First-principles data

- hydroxylated hexagonal La2O3(0001) with a surface OH concentration of 10.0 × 10¹⁴ cm⁻², surface O atom (bonded to H and 2 La, and to Ti of the adsorbate; 0.1 Å above the adsorbate-free surface's top heavy atom) beside the adsorbed product of the step O-Ti(NMe2)3* + H2O → O-Ti(NMe2)2(OH)* + HNMe2 (earlier: Ti(NMe2)4 binds at O-H and loses NMe2 as HNMe2), coverage 0.83 per nm²: HSE06 ΔSCF on r2SCAN+rVV10 geometries (remark: its lab check passed, but had no case like this; one of several forms of this termination; the surface is metastable, as it has a lower form; the product may have lower forms; a little less sure, as it converged slowly) core-level O 1s binding energy (from the vacuum level of the adsorbate-free surface, calibrated to one measured line) 534.68 eV
- (33-62) twin interface of WC (WC structure): PBEsol + SOC + Landauer transport (remark: the same calculation in r2SCAN missed its lab check on pure metals' clean boundaries) specific resistance 11.2 fΩ m², mean electron reflection probability 75.5 %, Landauer conductance per area 0.06762 ×10¹⁵ S/m²
- clean (0001) surface of ruthenium, Ru atom (in C7H9Ru; bonded to 5 C, and to 3 Ru of the surface) of the adsorbed product of the step Ru(EtCp)2 → Ru(EtCp)* + EtCp*, coverage 0.99 per nm²: r2SCAN on r2SCAN+rVV10 geometries (remark: the product may have lower forms) Bader charge of Ru (ground state) 0.18 e, Bader charge of Ru (with the core hole, counting its charge) -0.11 e, adsorbate's gain of Bader electrons with the core hole (which overstates the charge transfer) 1.18
- Pd2Si (P-62m), Hf migration by the vacancy mechanism, on Pd's site, paired with a vacancy of Pd, rich limits set by the pure elements or spontaneous vacancies, ignoring other compounds: r2SCAN (remark: this method missed its lab check; the whole cell distorts, so it may depend on the cell's size; diffusion in real samples may be far faster) activation energy of diffusion with equilibrium vacancies (Pd-rich) 2.80 eV, activation energy of diffusion with equilibrium vacancies (Si-rich) 1.76 eV
- monoclinic arsenic(III) selenide, cadmium-for-arsenic substitution, on the 4e site with 3 Se neighbours at a mean 2.42 Å: r2SCAN+rVV10 distance from the Cd atom to its nearest neighbour, Se (charge +3) 2.65 Å, displacement of the Cd atom from the lattice site (charge +3) 2.30 Å, distance from the Cd atom to its nearest neighbour, Se (charge +1) 2.63 Å, displacement of the Cd atom from the lattice site (charge +1) 1.38 Å, distance from the Cd atom to its nearest neighbour, Se (charge -1) 2.61 Å, displacement of the Cd atom from the lattice site (charge -1) 0.27 Å
- vanadium aluminum carbide (P63/mmc), iridium diffusing by the vacancy mechanism, on Al's site, paired with a vacancy of Al: optB86b-vdW on r2SCAN geometries (remark: not checked against measurements) solute-vacancy binding energy (positive if they attract) 0.00 eV
- parallel bilayer WSi2N4 sliding AbBcBbA BcCaCcB → AbBcBbA CaAbAaC (sites lettered from the bottom, anions in capitals), at -2% biaxial strain, sites lettered from the bottom, anions in capitals: rev-vdW-DF2 (remark: not checked against measurements) energy of a shear domain wall (Frenkel-Kontorova model) 1.497 eV/nm, energy of a tensile domain wall (Frenkel-Kontorova model) 2.548 eV/nm, width of a tensile domain wall (Frenkel-Kontorova model) 13.79 nm
- the aqueous cleavage of the Si-Si bond of SiF3-Si(GeH3)3 (a cluster model of SiGe) by OH⁻, 3 further explicit waters, etchant at 1 mol/L, associative path: ωB97M-V/C-PCM//B3LYP-D4 (remark: this method missed its lab check) Gibbs energy barrier at 25 °C (largest rise from the reactants or any minimum reached first) 49.7 kJ/mol, log10 of the Eyring rate per bond in s⁻¹ (25 °C, 1 mol/L of etchant) 4.1
- gas-phase adduct of NiCl2 with H2O2 preceding protonolysis to Ni(OOH)Cl and HCl, triplet: ωB97X-D3(BJ) entropy at 298 K and 1 bar relative to the separated reactants -130.7 J/(mol K), total Hirshfeld charge on the first reactant's atoms -0.15 e, net spin population on the first reactant's atoms 1.94
- a bilayer of α-In2Se3-type In2S3 (fourfold side up) on α-In2Se3-type In2S3 (fourfold side down) in AbBcA BaCcB stacking, under a vertical pressure of 2 GPa, sites lettered from the bottom, anions in capitals: rev-vdW-DF2 with spin-orbit coupling (remark: not checked against measurements; a layer's own planes slip at some shifts, so it may keep its form only by symmetry) valence band maximum relative to the vacuum above (at 0.41 of the way from Γ to K) -5.427 eV, share of the valence band maximum on layer 1 from the bottom 50 %, share of the valence band maximum on layer 2 from the bottom 50 %, conduction band minimum relative to the vacuum above (at Γ) -4.720 eV, share of the conduction band minimum on layer 1 from the bottom 50 %, share of the conduction band minimum on layer 2 from the bottom 50 %
- Mg diffusion along the coincidence interface of Cu(111) with bcc Ta(110), matched at 14:10 surface cells, rotated by 10.2°, Ta strained by 3.1% and -2.7%: RPBE (remark: the same calculation in r2SCAN missed its lab check; an idealized interface) segregation energy from its most stable site in bulk Cu (negative if bound) -0.16 eV
- gas-phase ligand exchange SiH(N(CH3)2)3 + Al(CH3)3 → SiH(CH3)(N(CH3)2)2 + Al(N(CH3)2)(CH3)2: ωB97M-V//ωB97X-D3(BJ) (remark: not checked against measurements) reaction enthalpy at 298 K -26.1 kJ/mol, Gibbs energy of reaction at 100 °C and 1 bar -29.3 kJ/mol, Gibbs energy of reaction at 200 °C and 1 bar -30.6 kJ/mol, Gibbs energy of reaction at 300 °C and 1 bar -31.9 kJ/mol, Gibbs energy of reaction at 400 °C and 1 bar -33.3 kJ/mol